First-principles data

SbBO3 in P212121
functional: r2SCAN+rVV10
theoretical energy gap: 3.8 eV